Computed values

1. BN on Rh(111): optB88-vdW//rev-vdW-DF2 (remark: the same calculation in rev-vdW-DF2 missed its lab check) formation energy (against BH3(g), NH3(g) and H2(g)) -0.58 eV
2. NH2 adsorbed on Ru(0001) precovered with 1.9 acac per nm², 1.59 nm² cell, acac: acetylacetonate: RPBE//rev-vdW-DF2 (remark: the same calculation in rev-vdW-DF2 missed its lab check on clean surfaces) formation energy (against NH3(g) and H2(g)) 0.15 eV